formula & symmetry & functional & result \\
\hline
Pd$_8$Cu$_2$Ga & C2/m & DFT (r2SCAN) & mean Bader charge (Pd) -0.16 e; mean Bader charge (Cu) 0.26 e; mean Bader charge (Ga) 0.72 e \\
MgPdCuZn & F$\bar{4}$3m & DFT (r2SCAN) & volume 14.2 Å³/atom \\
Cs$_2$P$_3$ & Fddd & r2SCAN with spin–orbit coupling & r2SCAN gap with the coupling 1.43 eV \\
FrNdZnSe$_3$ & Cmcm & r2SCAN+rVV10 & hole mass (along a) 0.29 m_e; hole mass (along c) 3.8 m_e; hole mass (along b) 4.5 m_e \\
VO(PO4) & C2/m & r2SCAN+rVV10 & mean Bader charge (V) 2.35 e; mean Bader charge (P) 3.89 e; mean Bader charge (O) -1.25 e \\
Ba3MgSn2 & Ibam & DFT (r2SCAN) & elastic constant (C11) 28.5 GPa; elastic constant (C12) 21.5 GPa; elastic constant (C13) 9.4 GPa; elastic constant (C22) 37.6 GPa; elastic constant (C23) 20.7 GPa; elastic constant (C33) 41.4 GPa \\
SrNi$_2$Sn$_2$ & P4/nmm & DFT (r2SCAN) & formation energy -0.40 eV/atom \\
Li$_3$PuTi$_2$S$_6$ & C2/m & DFT (r2SCAN) & nearest neighbours (Li–S) 2.51 Å; nearest neighbours (Ti–S) 2.51 Å; nearest neighbours (Pu–S) 2.72 Å \\
CsAgHfCl$_6$ & P$\bar{3}$1c & r2SCAN+rVV10 & energy above hull 63 meV/atom; cohesive energy 3.96 eV/atom; density 3.47 g/cm³; formation energy with spin-orbit coupling -1.899 eV/atom \\
CdIn$_6$Cl$_8$ & R$\bar{3}$ & r2SCAN+rVV10 & nearest neighbours (Cd–Cl) 2.61 Å; nearest neighbours (In–Cl) 2.82 Å \\
EuCuTeF & P4/nmm & DFT (r2SCAN) & electron density of states mass 0.37 m_e; effective density of conduction states at 300 K 5.6e+18 per cm³; distance to the next conduction band of its spin 0.28 eV; distance to the conduction bottom of the other spin 0.04 eV; hole density of states mass 38 m_e; effective density of valence states at 300 K 5.8e+21 per cm³ \\
Ba$_2$LaPaO$_6$ & P2$_1$/c & hybrid DFT (HSE06) & calculated band gap 5.30 eV \\
CsAlPH & P63mc & DFT (r2SCAN) & hole mass (in the ab plane) 1.6 m_e; hole mass (along c) 0.78 m_e \\
Ta$_2$CoIrSn$_2$ & Pm & DFT (r2SCAN) & energy above hull 21 meV/atom; cohesive energy 6.13 eV/atom; density 12.66 g/cm³; formation energy with spin-orbit coupling -0.415 eV/atom \\
AgHgInBr$_4$ & C2/m & r2SCAN+rVV10 & electrons per atom (filled shells, In 5p) 1.5; electrons per atom (filled shells, Br 4p) 5.4; band centre from the valence band top (filled shells, Br 4p) -2.39 eV \\
LaCu$_2$Sb$_2$O$_4$Te$_2$ & I4/mmm & r2SCAN+rVV10 & wavelength (dip in reflectance) 560 nm; reflectance (dip in reflectance) 23 % \\